Relaxed structures from a DFT study of F on C's site at the Si core of the 90° Shockley partial in SiC (F-43m)

They can include metastable forms and reference structures, such as a clean host or a free molecule. Learned potentials proposed many of the starting structures, and made any amorphous part.

The defect in the dipole's cell (C287FSi288, charge +1), relaxed in r2SCAN:
576
Lattice="15.0888 -15.1411 0.0158 16.9147 15.1411 -0.0209 0 0 12.3218" pbc="T T T"
Si 17.449 -12.275 0.016
C 12.054 -10.415 0.011
Si 13.835 -9.777 0.01
C 8.452 -7.897 0.025
C 13.825 -7.882 0.006
Si 15.61 -7.253 0.006
C 15.649 -5.363 0.005
C 20.928 -5.383 0.005
Si 22.7 -4.788 0.022
Si 12.103 -4.715 0.004
Si 17.437 -4.734 0.003
C 22.752 -2.903 0.023
C 27.837 -2.919 0.008
C 12.222 -2.824 0.009
C 17.545 -2.845 0.001
Si 2.808 -2.191 0.044
Si 14.055 -2.196 0.007
C 2.594 -0.303 0.04
C 14.307 -0.313 0.006
Si 0.79 0.328 0.01
Si 6.056 0.391 0.036
C 16.284 2.212 -0.002
C 27.266 2.156 0.006
Si 18.085 2.842 -0.005
Si 29.039 2.83 -0.005
Si 12.829 2.899 -0.001
C 18.156 4.733 0
C 23.551 4.679 0.03
C 12.868 4.763 0.005
Si 25.356 5.319 0.009
Si 14.63 5.376 0.002
Si 19.951 5.351 0.005
C 9.339 7.24 -0.004
C 14.634 7.253 0.006
C 19.966 7.253 0.002
Si 11.103 7.85 0.019
Si 16.396 7.884 0
Si 21.754 7.88 0.007
C 11.078 9.712 0.047
C 16.355 9.771 -0.004
C 21.726 9.79 -0.005
Si 12.821 10.353 0.006
Si 18.113 10.404 -0.004
C 17.991 12.295 -0.003
Si 14.457 12.907 -0.015
Si 10.925 0.5 0.133
Si 23.545 2.752 0.066
Si 24.52 -2.327 0.17
C 25.054 -0.503 0.606
Si 8.82 0.505 1.162
C 26.586 -0.496 1.317
C 9.4 -2.731 1.439
C 13.048 -12.935 1.547
C 14.737 -10.405 1.549
C 20.03 -10.364 1.531
Si 16.504 -9.768 1.548
C 11.134 -7.887 1.548
C 16.492 -7.883 1.545
C 21.776 -7.884 1.537
Si 12.934 -7.254 1.548
Si 23.546 -7.295 1.549
Si 18.263 -7.25 1.543
C 12.973 -5.353 1.549
C 18.295 -5.37 1.542
C 7.545 -5.288 1.54
Si 20.07 -4.754 1.545
Si 9.369 -4.658 1.504
Si 14.78 -4.729 1.547
C 20.153 -2.871 1.539
Si 16.708 -2.204 1.54
Si 11.349 -2.148 1.523
C 22.174 -0.384 1.489
C 16.945 -0.318 1.526
Si 18.768 0.31 1.498
Si 30.162 0.313 1.514
C 3.258 2.234 1.534
C 13.651 2.22 1.54
C 18.965 2.199 1.528
C 8.451 2.316 1.464
Si 15.43 2.85 1.54
Si 20.798 2.802 1.533
Si 4.98 2.912 1.52
Si 10.204 2.947 1.523
C 15.497 4.736 1.542
C 20.848 4.709 1.543
C 26.246 4.661 1.542
C 10.22 4.794 1.537
Si 6.698 5.402 1.507
Si 11.99 5.38 1.544
Si 17.276 5.366 1.54
C 17.289 7.259 1.541
C 22.667 7.254 1.549
Si 13.745 7.87 1.547
Si 19.068 7.888 1.541
C 13.708 9.747 1.549
C 19.036 9.788 1.536
Si 15.453 10.393 1.538
Si 20.812 10.429 1.538
C 15.354 12.278 1.529
Si 17.082 12.931 1.533
C 16.874 14.822 1.523
Si 14.808 -12.292 1.552
Si 11.132 -9.806 1.553
Si 7.545 -7.234 1.557
C 23.541 -5.448 1.558
Si 25.289 -4.841 1.625
C 3.81 -2.81 1.558
C 14.892 -2.837 1.55
Si 21.926 -2.274 1.553
Si 26.958 -2.332 1.555
Si 5.592 -2.134 1.578
C 5.33 -0.251 1.617
C 11.762 -0.297 1.587
Si 13.509 0.33 1.558
Si 3.468 0.353 1.568
Si 26.268 2.723 1.554
Si 22.655 5.325 1.567
C 11.987 7.241 1.556
C 25.259 -2.998 1.714
C 24.385 2.105 1.657
Si 23.92 0.229 1.87
C 9.094 -0.276 2.893
Si 8.608 -2.1 3.019
C 29.269 -0.337 3.012
Si 21.344 0.267 3.018
Si 27.395 0.262 2.964
Si 7.581 2.948 3.014
C 7.58 4.8 3.042
C 15.712 -12.925 3.09
Si 17.46 -12.281 3.094
C 12.051 -10.423 3.088
C 17.394 -10.4 3.087
Si 13.834 -9.782 3.087
Si 19.148 -9.757 3.081
C 8.443 -7.88 3.094
C 13.827 -7.888 3.085
C 19.132 -7.887 3.082
Si 15.611 -7.255 3.084
Si 20.896 -7.274 3.079
Si 10.239 -7.23 3.082
C 15.652 -5.367 3.083
C 20.904 -5.418 3.084
C 10.256 -5.299 3.068
Si 22.669 -4.848 3.091
Si 12.086 -4.704 3.084
Si 17.438 -4.735 3.082
Si 6.649 -4.641 3.093
C 22.676 -3.022 3.089
C 27.838 -2.906 3.103
C 12.167 -2.805 3.093
C 17.545 -2.849 3.079
C 6.641 -2.67 3.095
Si 2.851 -2.194 3.093
Si 14.035 -2.19 3.089
Si 19.333 -2.225 3.076
C 2.615 -0.304 3.09
C 14.304 -0.307 3.109
C 19.552 -0.336 3.056
Si 0.811 0.327 3.072
Si 10.872 0.349 3.09
Si 16.113 0.324 3.084
C 11.018 2.237 3.059
C 16.29 2.212 3.077
C 21.662 2.156 3.096
C 27.242 2.16 3.065
C 5.822 2.352 3.069
Si 18.091 2.84 3.072
Si 29.029 2.818 3.061
Si 12.794 2.855 3.075
C 12.847 4.734 3.083
C 18.161 4.735 3.078
C 23.547 4.682 3.128
Si 25.353 5.325 3.085
Si 9.344 5.399 3.073
Si 14.619 5.362 3.081
Si 19.957 5.356 3.082
C 14.628 7.243 3.085
C 9.337 7.25 3.082
C 19.976 7.265 3.08
Si 11.106 7.845 3.102
Si 16.393 7.88 3.081
Si 21.77 7.902 3.085
C 11.087 9.697 3.129
C 16.355 9.769 3.077
C 21.759 9.831 3.076
Si 12.821 10.356 3.095
Si 18.116 10.406 3.075
C 18.014 12.297 3.067
Si 14.449 12.915 3.057
Si 6.014 0.506 3.22
Si 23.534 2.754 3.185
Si 24.355 -2.351 3.267
C 23.844 -0.516 3.731
Si 8.111 0.511 4.254
C 22.307 -0.504 4.404
C 26.73 -0.383 4.548
C 8.441 2.319 4.55
C 13.034 -12.938 4.622
Si 14.802 -12.298 4.627
C 14.733 -10.409 4.628
C 20.029 -10.361 4.63
Si 11.151 -9.784 4.627
Si 16.502 -9.771 4.626
C 11.144 -7.875 4.618
C 16.49 -7.887 4.625
C 21.778 -7.881 4.62
Si 18.26 -7.254 4.622
Si 23.546 -7.285 4.637
Si 7.545 -7.237 4.636
Si 12.94 -7.249 4.622
C 12.979 -5.353 4.616
C 18.29 -5.377 4.623
C 23.543 -5.431 4.644
C 7.547 -5.294 4.635
Si 20.063 -4.768 4.622
Si 9.368 -4.662 4.622
Si 14.784 -4.73 4.62
C 20.139 -2.895 4.62
C 3.795 -2.83 4.629
C 14.9 -2.841 4.617
C 9.397 -2.733 4.623
Si 21.908 -2.331 4.611
Si 26.952 -2.275 4.632
Si 11.307 -2.152 4.65
Si 16.71 -2.204 4.617
Si 5.558 -2.136 4.629
C 16.948 -0.319 4.618
Si 3.408 0.343 4.647
Si 13.448 0.341 4.645
Si 18.749 0.314 4.601
Si 30.141 0.31 4.57
C 3.252 2.233 4.624
C 13.641 2.222 4.619
C 18.953 2.205 4.616
Si 15.428 2.847 4.616
Si 20.778 2.817 4.62
Si 26.339 2.801 4.635
Si 4.977 2.917 4.619
Si 10.199 2.902 4.597
C 15.495 4.734 4.621
C 20.841 4.72 4.627
C 26.282 4.705 4.617
C 10.216 4.766 4.608
Si 22.648 5.337 4.648
Si 6.699 5.402 4.593
Si 11.985 5.37 4.625
Si 17.276 5.363 4.619
C 11.985 7.234 4.638
C 17.288 7.255 4.62
C 22.665 7.26 4.63
Si 13.745 7.865 4.627
Si 19.067 7.883 4.62
C 13.711 9.739 4.628
C 19.032 9.78 4.615
Si 15.454 10.394 4.615
Si 20.808 10.419 4.614
C 15.355 12.284 4.601
Si 17.087 12.933 4.598
C 16.877 14.825 4.583
Si 25.298 -4.829 4.683
C 25.273 -2.978 4.74
C 5.156 -0.278 4.686
C 11.584 -0.269 4.691
C 24.557 2.139 4.74
Si 24.985 0.255 4.954
C 7.823 -0.282 5.974
Si 21.516 0.257 6.047
C 10.284 -5.333 6.141
C 12.227 -2.824 6.146
Si 8.336 -2.129 6.114
C 19.639 -0.339 6.101
C 29.354 -0.34 6.126
Si 16.105 0.324 6.149
Si 27.561 0.261 6.081
C 21.692 2.156 6.137
C 5.875 2.266 6.145
Si 7.594 2.94 6.102
C 7.58 4.791 6.127
Si 9.346 5.388 6.147
C 17.999 12.295 6.141
Si 14.458 12.907 6.143
C 15.703 -12.924 6.17
Si 17.45 -12.277 6.17
C 12.054 -10.415 6.17
C 17.392 -10.394 6.168
Si 13.835 -9.777 6.169
Si 19.146 -9.741 6.163
C 8.453 -7.901 6.164
C 13.825 -7.883 6.165
C 19.137 -7.87 6.163
Si 15.61 -7.253 6.165
Si 20.907 -7.255 6.161
Si 10.249 -7.247 6.158
C 15.649 -5.363 6.164
C 20.928 -5.383 6.166
Si 22.7 -4.789 6.183
Si 6.599 -4.71 6.179
Si 12.105 -4.716 6.155
Si 17.437 -4.734 6.163
C 22.752 -2.903 6.184
C 27.837 -2.919 6.168
C 6.516 -2.804 6.231
C 17.545 -2.845 6.16
Si 2.82 -2.191 6.151
Si 14.057 -2.196 6.155
Si 19.342 -2.222 6.152
C 2.597 -0.305 6.191
C 14.308 -0.312 6.159
Si 0.791 0.327 6.163
Si 6.053 0.386 6.167
C 16.285 2.212 6.157
C 27.266 2.156 6.165
C 11.078 2.348 6.152
Si 18.085 2.842 6.154
Si 23.545 2.751 6.225
Si 29.039 2.829 6.154
Si 12.832 2.9 6.159
C 18.156 4.734 6.161
C 23.551 4.678 6.188
C 12.869 4.765 6.165
Si 25.356 5.316 6.159
Si 14.631 5.377 6.163
Si 19.951 5.351 6.165
C 9.339 7.241 6.157
C 14.635 7.254 6.166
C 19.966 7.253 6.164
Si 11.103 7.851 6.18
Si 16.397 7.885 6.16
Si 21.755 7.88 6.167
C 11.078 9.713 6.208
C 16.356 9.772 6.157
C 21.729 9.79 6.16
Si 12.822 10.353 6.166
Si 18.115 10.405 6.153
Si 24.52 -2.327 6.331
Si 10.929 0.503 6.293
C 25.054 -0.503 6.766
Si 8.835 0.514 7.324
C 26.586 -0.495 7.478
C 9.494 -2.739 7.576
Si 5.42 -2.064 7.585
C 22.173 -0.384 7.65
C 8.455 2.321 7.626
C 13.048 -12.934 7.707
Si 14.807 -12.291 7.711
C 14.736 -10.404 7.709
C 20.03 -10.367 7.692
Si 11.132 -9.806 7.711
Si 16.503 -9.767 7.707
C 11.133 -7.888 7.705
C 16.491 -7.883 7.705
C 21.775 -7.884 7.698
Si 7.561 -7.274 7.704
Si 12.934 -7.254 7.706
Si 23.546 -7.295 7.71
Si 18.262 -7.249 7.704
C 12.973 -5.352 7.705
C 18.294 -5.369 7.703
C 23.541 -5.448 7.719
C 7.585 -5.349 7.671
Si 20.069 -4.754 7.706
Si 9.399 -4.667 7.659
Si 14.78 -4.728 7.705
C 20.152 -2.87 7.7
C 3.753 -2.816 7.703
C 14.892 -2.836 7.705
Si 21.925 -2.274 7.714
Si 26.959 -2.331 7.716
Si 11.395 -2.151 7.671
Si 16.708 -2.203 7.698
C 11.779 -0.295 7.743
C 16.945 -0.317 7.685
Si 13.521 0.333 7.715
Si 18.768 0.31 7.658
Si 30.161 0.313 7.672
Si 3.444 0.367 7.721
C 3.252 2.24 7.695
C 13.657 2.223 7.7
C 18.965 2.199 7.688
Si 26.268 2.722 7.712
Si 20.798 2.8 7.694
Si 4.979 2.908 7.678
Si 15.434 2.851 7.7
Si 10.21 2.951 7.684
C 15.499 4.738 7.702
C 20.848 4.707 7.703
C 26.246 4.661 7.698
C 10.222 4.797 7.698
Si 22.655 5.318 7.727
Si 6.697 5.402 7.668
Si 11.992 5.382 7.705
Si 17.276 5.366 7.701
C 11.988 7.243 7.717
C 22.67 7.246 7.708
C 17.289 7.258 7.702
Si 13.745 7.872 7.708
Si 19.067 7.885 7.701
C 13.708 9.748 7.71
C 19.034 9.786 7.699
Si 15.453 10.393 7.697
Si 20.809 10.419 7.691
C 15.355 12.279 7.685
Si 17.084 12.933 7.683
C 16.876 14.823 7.68
Si 25.289 -4.841 7.786
C 5.302 -0.23 7.758
C 24.385 2.104 7.817
C 25.259 -2.998 7.875
Si 23.92 0.229 8.03
C 9.16 -0.233 9.054
Si 27.395 0.263 9.125
C 12.05 -10.422 9.249
C 17.392 -10.396 9.248
Si 13.833 -9.781 9.248
Si 19.148 -9.757 9.242
C 13.825 -7.886 9.246
C 19.132 -7.888 9.243
Si 15.609 -7.254 9.245
Si 20.896 -7.274 9.24
Si 10.244 -7.238 9.243
C 15.65 -5.365 9.244
C 20.904 -5.418 9.245
C 10.267 -5.304 9.23
Si 6.706 -4.891 9.243
Si 12.097 -4.704 9.246
Si 17.436 -4.735 9.243
C 22.675 -3.022 9.25
C 17.542 -2.848 9.24
Si 14.047 -2.189 9.25
Si 19.331 -2.224 9.237
Si 8.839 -2.069 9.169
C 19.551 -0.336 9.217
C 29.271 -0.337 9.173
Si 0.801 0.331 9.233
Si 16.117 0.324 9.245
Si 21.343 0.266 9.179
C 16.292 2.212 9.238
C 27.241 2.161 9.226
C 5.821 2.343 9.23
C 11.035 2.253 9.22
Si 18.091 2.839 9.234
Si 29.028 2.819 9.222
Si 7.583 2.946 9.175
Si 12.805 2.864 9.236
C 12.852 4.74 9.244
C 18.16 4.733 9.239
C 7.579 4.798 9.203
Si 19.956 5.35 9.243
Si 25.357 5.315 9.247
Si 9.343 5.398 9.234
Si 14.622 5.365 9.242
C 9.337 7.25 9.243
C 14.628 7.245 9.246
C 19.973 7.258 9.241
Si 16.392 7.88 9.242
Si 21.767 7.881 9.246
C 16.353 9.769 9.238
C 21.759 9.822 9.237
Si 18.111 10.403 9.235
C 17.995 12.295 9.227
Si 14.452 12.916 9.217
C 15.707 -12.922 9.251
Si 17.453 -12.274 9.254
C 8.45 -7.897 9.256
Si 22.669 -4.848 9.252
C 27.84 -2.905 9.263
C 12.19 -2.805 9.254
F 5.941 -2.38 9.307
Si 2.809 -2.183 9.255
C 2.608 -0.296 9.252
C 14.311 -0.306 9.27
Si 10.916 0.374 9.25
C 21.661 2.154 9.257
Si 23.534 2.751 9.346
C 23.548 4.677 9.289
Si 11.105 7.845 9.262
C 11.087 9.697 9.29
Si 12.821 10.356 9.255
Si 24.355 -2.351 9.428
Si 6.014 0.498 9.376
C 23.844 -0.516 9.892
Si 8.118 0.495 10.4
C 22.307 -0.504 10.565
C 26.73 -0.382 10.71
Si 30.14 0.311 10.733
C 8.439 2.31 10.707
C 16.877 14.826 10.748
C 13.033 -12.938 10.784
Si 14.8 -12.296 10.79
C 14.732 -10.408 10.79
C 20.029 -10.363 10.79
Si 11.15 -9.784 10.791
Si 16.501 -9.77 10.789
C 11.143 -7.874 10.784
C 16.488 -7.886 10.786
C 21.777 -7.882 10.781
Si 7.558 -7.27 10.808
Si 18.259 -7.254 10.783
Si 23.546 -7.285 10.798
Si 12.939 -7.248 10.786
C 12.978 -5.352 10.783
C 18.289 -5.376 10.784
C 23.543 -5.431 10.805
C 7.58 -5.342 10.82
Si 20.062 -4.768 10.783
Si 25.298 -4.829 10.844
Si 9.393 -4.666 10.787
Si 14.783 -4.729 10.785
C 20.138 -2.894 10.781
C 3.717 -2.834 10.815
C 14.898 -2.84 10.785
C 9.472 -2.736 10.8
Si 21.908 -2.331 10.772
Si 26.953 -2.274 10.794
Si 11.347 -2.151 10.821
Si 16.709 -2.204 10.782
C 16.947 -0.318 10.782
Si 13.458 0.343 10.809
Si 18.749 0.314 10.764
Si 3.382 0.365 10.817
C 3.244 2.244 10.785
C 13.645 2.224 10.782
C 18.953 2.204 10.778
Si 15.431 2.847 10.778
Si 20.778 2.815 10.782
Si 26.338 2.802 10.799
Si 4.976 2.915 10.782
Si 10.199 2.901 10.757
C 15.496 4.735 10.782
C 20.841 4.717 10.788
C 26.281 4.706 10.784
C 10.215 4.765 10.769
Si 22.649 5.331 10.811
Si 6.699 5.401 10.754
Si 11.985 5.369 10.786
Si 17.276 5.362 10.78
C 11.985 7.234 10.799
C 17.287 7.254 10.781
C 22.667 7.253 10.793
Si 13.744 7.865 10.788
Si 19.065 7.88 10.781
C 13.71 9.739 10.789
C 19.029 9.777 10.773
Si 15.452 10.394 10.777
Si 20.801 10.411 10.783
C 15.353 12.284 10.765
Si 17.083 12.934 10.768
C 25.274 -2.977 10.901
C 11.602 -0.266 10.855
C 5.132 -0.24 10.868
C 24.557 2.139 10.902
Si 5.353 -2.056 10.967
Si 24.985 0.255 11.115
C 7.82 -0.282 12.119
Si 8.327 -2.128 12.23
Si 21.517 0.257 12.209
Si 27.561 0.261 12.244
C 15.702 -12.923 12.333
C 17.392 -10.393 12.33
Si 19.146 -9.74 12.324
C 19.137 -7.87 12.323
Si 20.907 -7.255 12.322
Si 10.248 -7.245 12.328
C 10.281 -5.33 12.316
Si 6.594 -4.705 12.322
C 6.504 -2.799 12.269
Si 19.342 -2.222 12.314
C 19.639 -0.339 12.263
C 29.354 -0.34 12.289
Si 16.104 0.324 12.314
C 21.693 2.156 12.299
C 5.875 2.268 12.309
C 11.075 2.345 12.313
Si 7.594 2.938 12.261
C 7.58 4.79 12.287
Si 9.346 5.387 12.308
